With scalar-relativistic PBE0, we obtain for an isolated neutral Cu–Pt atom pair (lowest electronic state found, head-on collision, by centre-of-mass energy) (remark: not checked against measurements; lacks spin-orbit coupling, which matters here) a distance of closest approach (at 1 eV) of 1.796 Å, a distance of closest approach (at 3 eV) of 1.713 Å, a distance of closest approach (at 10 eV) of 1.554 Å, a distance of closest approach (at 30 eV) of 1.352 Å and a distance of closest approach (at 100 eV) of 1.102 Å.
Calculations on the elementary step CO2* → CO* + O* on Si-terminated MoSi2(10-11) (hexagonal phase) with harmonic transition-state theory on rev-vdW-DF2 (remark: this method missed its lab check on barriers) yield a log10 of the forward rate constant in s⁻¹ (200 °C) of 10.1, a log10 of the forward rate constant in s⁻¹ (300 °C) of 10.9, a log10 of the forward rate constant in s⁻¹ (400 °C) of 11.4, a log10 of the backward rate constant in s⁻¹ (300 °C, per site at unit coverages) of 0.7 and a log10 of the reaction probability per collision from the gas (300 °C) of -0.8.